DFT results

According to hybrid DFT (HSE06), the point defect As<sub>Si</sub> in Ag<sub>3</sub>SiTe<sub>4</sub> (space group I-42m, No. 121) (1 in 5) has a mean density of states in a window of roughly ±0.4 eV centred on E<sub>F</sub> of 0.451 states/eV per atom. According to DFT (r2SCAN), the point defect Ir<sub>Co</sub> in Heusler MnCo<sub>2</sub>Si (1 in 16) has a mean density of states in a window of roughly ±0.4 eV centred on E<sub>F</sub> of 0.309 states/eV per atom, a spin polarization near the Fermi level of 85.21 %, a total magnetic moment per cell of 40 Bohr magnetons and a maximum local spin moment of 3.230 Bohr magnetons. According to r2SCAN+rVV10, the neutral point defect V<sub>Ga</sub> (next to 3 Au and 7 Cu) in Au<sub>3</sub>Cu<sub>7</sub>Ga<sub>4</sub> (space group P-1, No. 2) (28-atom cell) has a mean density of states in a window of roughly ±0.4 eV centred on E<sub>F</sub> of 0.297 states/eV per atom. According to hybrid DFT (HSE06), A15 Mo<sub>3</sub>Ge (space group Pm-3n, No. 223) has a mean density of states in a window of roughly ±0.4 eV centred on E<sub>F</sub> of 0.402 states/eV per atom. At the hybrid DFT (HSE06) level, the point defect Ta<sub>Sc</sub> in Sc<sub>2</sub>IrAl (space group Fm-3m, No. 225) (1 in 16) shows a mean density of states in a window of roughly ±0.4 eV centred on E<sub>F</sub> of 0.267 states/eV per atom. At the DFT (PBEsol) level, Au substituting for Co (next to 4 Co, 4 Pd and 4 Pt) in Co5Pt3Pd2 (space group P4/mmm) (20% Au) shows a mean density of states in a window of roughly ±0.4 eV centred on E<sub>F</sub> of 1.091 states/eV per atom, a spin polarization near the Fermi level of -60.04 %, a total magnetic moment per cell of 9.299 Bohr magnetons and a maximum local spin moment of 1.979 Bohr magnetons. At the hybrid DFT (HSE06) level, the point defect Ni<sub>Co</sub> in Y<sub>2</sub>CoAg (space group P4/mmm, No. 123) (1 in 8) shows a mean density of states in a window of roughly ±0.4 eV centred on E<sub>F</sub> of 0.539 states/eV per atom, a spin polarization near the Fermi level of 10.14 %, a total magnetic moment per cell of 8.365 Bohr magnetons and a maximum local spin moment of 1.820 Bohr magnetons. At the DFT (PBEsol) level, VMo<sub>8</sub> (space group I4/mmm, No. 139) shows a mean density of states in a window of roughly ±0.4 eV centred on E<sub>F</sub> of 0.628 states/eV per atom. At the vdW-DF2 level, Pd5AuCu2 (space group I4/mmm) shows a mean density of states in a window of roughly ±0.4 eV centred on E<sub>F</sub> of 0.844 states/eV per atom. At the DFT (r2SCAN) level, a neutral Fe-on-Ni antisite in Fe5Co2Ni (space group I4/mmm) (32-atom cell) shows a mean density of states in a window of roughly ±0.4 eV centred on E<sub>F</sub> of 0.512 states/eV per atom, a spin polarization near the Fermi level of -46.82 %, a total magnetic moment per cell of 75.44 Bohr magnetons and a maximum local spin moment of 2.931 Bohr magnetons. At the DFT (PBEsol) level, the point defect Pb<sub>Ag</sub> in Ag<sub>3</sub>AuSe<sub>2</sub> (space group R32, No. 155) (1 in 12) shows a mean density of states in a window of roughly ±0.4 eV centred on E<sub>F</sub> of 0.173 states/eV per atom. According to r2SCAN+rVV10, the point defect Pb<sub>Ag</sub> (10-fold site) in CaAg<sub>6</sub>Ga<sub>4</sub> (space group P-6m2, No. 187) (1 in 18) has a mean density of states in a window of roughly ±0.4 eV centred on E<sub>F</sub> of 0.318 states/eV per atom. According to hybrid DFT (HSE06), Mg5Y3 (space group Cmmm) has a mean density of states in a window of roughly ±0.4 eV centred on E<sub>F</sub> of 0.632 states/eV per atom. According to r2SCAN+rVV10, Hf3Co2CuAu2 (space group Ama2) has a mean density of states in a window of roughly ±0.4 eV centred on E<sub>F</sub> of 0.625 states/eV per atom. At the hybrid DFT (HSE06) level, KEuSiS<sub>4</sub> (space group P2<sub>1</sub>/m, No. 11) (remark: doubtful: the run may have ended in a false, metastable or unconverged electronic or spin state) shows a mean density of states in a window of roughly ±0.4 eV centred on E<sub>F</sub> of 0.206 states/eV per atom and a spin polarization near the Fermi level of 88.31 %. According to r2SCAN+SOC, the neutral point defect H<sub>i</sub> in ZrPtSe<sub>2</sub>Te<sub>2</sub> (space group P-3m1, No. 164) (24-atom cell) has a mean density of states in a window of roughly ±0.4 eV centred on E<sub>F</sub> of 0.165 states/eV per atom. According to DFT (r2SCAN), the point defect Te<sub>Sb</sub> in Ga<sub>4</sub>N<sub>2</sub>AsSb (space group P-4m2, No. 115) (1 in 4) (remark: doubtful) has a mean density of states in a window of roughly ±0.4 eV centred on E<sub>F</sub> of 0.157 states/eV per atom. According to DFT (PBEsol), As substituting for Se (4-fold site) in Cr4TiSe8 (space group P-3m1) (1 in 16) has a mean density of states in a window of roughly ±0.4 eV centred on E<sub>F</sub> of 0.471 states/eV per atom, a spin polarization near the Fermi level of 40.04 %, a total magnetic moment per cell of 20.36 Bohr magnetons and a maximum local spin moment of 2.659 Bohr magnetons. According to DFT (r2SCAN), Hf<sub>3</sub>Zr<sub>4</sub>TiN<sub>8</sub> (space group Cm, No. 8) has a mean density of states in a window of roughly ±0.4 eV centred on E<sub>F</sub> of 0.331 states/eV per atom. At the DFT (r2SCAN) level, ZrIr<sub>2</sub>Pd (space group P4/mmm, No. 123) shows a mean density of states in a window of roughly ±0.4 eV centred on E<sub>F</sub> of 0.661 states/eV per atom. At the hybrid DFT (HSE06) level, Sr4Ni4Sb3AsN2 (space group P1) shows a mean density of states in a window of roughly ±0.4 eV centred on E<sub>F</sub> of 0.415 states/eV per atom. According to r2SCAN+SOC, Ge substituting for Ga in SrCaPdGa (space group C2) (1 in 7) has a mean density of states in a window of roughly ±0.4 eV centred on E<sub>F</sub> of 0.583 states/eV per atom. At the r2SCAN-L level, Tl substituting for Al (site 1 of 3) in Sr2MgAu3Al4 (space group C222) (1 in 12) shows a mean density of states in a window of roughly ±0.4 eV centred on E<sub>F</sub> of 0.485 states/eV per atom. According to DFT (PBEsol), Zr<sub>2</sub>NiCu<sub>3</sub>Si<sub>4</sub> (space group P-4m2, No. 115) has a mean density of states in a window of roughly ±0.4 eV centred on E<sub>F</sub> of 0.242 states/eV per atom. According to vdW-DF-C09, monoclinic V6C5 (space group C2/m) has a mean density of states in a window of roughly ±0.4 eV centred on E<sub>F</sub> of 0.476 states/eV per atom. According to DFT (r2SCAN), the neutral point defect V<sub>Nb</sub> in Nb<sub>2</sub>WSi<sub>6</sub> (space group C222, No. 21) (36-atom cell) has a mean density of states in a window of roughly ±0.4 eV centred on E<sub>F</sub> of 0.269 states/eV per atom. According to DFT (PBEsol), a neutral Rb vacancy (8-fold site) in Rb3PtO4 (space group I4/mmm) (32-atom cell) has a mean density of states in a window of roughly ±0.4 eV centred on E<sub>F</sub> of 0.981 states/eV per atom. At the DFT (r2SCAN) level, NbMoB (space group P2<sub>1</sub>/m, No. 11) shows a mean density of states in a window of roughly ±0.4 eV centred on E<sub>F</sub> of 0.354 states/eV per atom. At the hybrid DFT (HSE06) level, the point defect Al<sub>Ge</sub> in Ti<sub>3</sub>Ir<sub>2</sub>Ge<sub>3</sub> (space group P-62m, No. 189) (1 in 9) shows a mean density of states in a window of roughly ±0.4 eV centred on E<sub>F</sub> of 0.457 states/eV per atom. According to BEEF-vdW, Co substituting for Cu (12-fold site) in Ag5Cu3 (space group C2/m) (1 in 9) (remark: doubtful) has a mean density of states in a window of roughly ±0.4 eV centred on E<sub>F</sub> of 0.353 states/eV per atom. At the MS0 level, the neutral point defect V<sub>Ti</sub> (next to 4 Mo, 4 Ni and 6 Ti) in Ti<sub>3</sub>MoNi<sub>2</sub> (space group P4/mmm, No. 123) (24-atom cell) shows a mean density of states in a window of roughly ±0.4 eV centred on E<sub>F</sub> of 0.971 states/eV per atom. In the lab, Mn3Ge (I4/mmm) shows an ordered moment of 3.3 μB (D0_22, for Mn, 298 K, composition Mn3.4Ge, site I, alternative solution). At the BLYP level, Mn3Ge (space group I4/mmm) shows a mean density of states in a window of roughly ±0.4 eV centred on E<sub>F</sub> of 0.736 states/eV per atom, a spin polarization near the Fermi level of -37.33 % and a maximum local spin moment of 2.558 Bohr magnetons.